Simulation summary

We ran r2SCAN+rVV10 on La4C2S in C2/m and found that its product of resistivity and electron mean free path along the least favourable axis is 101 ×10⁻¹⁶ Ω m².
When Y3InGa3 in C2/m is calculated with r²SCAN, the product of resistivity and electron mean free path along the least favourable axis is 51.6 ×10⁻¹⁶ Ω m².
When La3CoBi in Cmmm is calculated with r2SCAN+rVV10, the product of resistivity and electron mean free path along the least favourable axis is 58.5 ×10⁻¹⁶ Ω m².
When Ba8Au4Zn in C2/m is calculated with r²SCAN, the product of resistivity and electron mean free path along the least favourable axis is 61.9 ×10⁻¹⁶ Ω m² and the transport spin polarisation is 3 %.
We ran r²SCAN on CaLa2Ru in C2/m and found that its product of resistivity and electron mean free path along the least favourable axis is 50.7 ×10⁻¹⁶ Ω m² and its transport spin polarisation is -13 %.
When Y2Co7 in R-3m is calculated with r²SCAN, the product of resistivity and electron mean free path along the least favourable axis is 18.7 ×10⁻¹⁶ Ω m² and the transport spin polarisation is 51 %.
When Y5Te2 in C2/c is calculated with r2SCAN+rVV10, the product of resistivity and electron mean free path along the least favourable axis is 65.6 ×10⁻¹⁶ Ω m².
We ran r2SCAN+rVV10 on Ba3Pd in Imm2 and found that its product of resistivity and electron mean free path along the least favourable axis is 98.1 ×10⁻¹⁶ Ω m² and its transport spin polarisation is -9 %.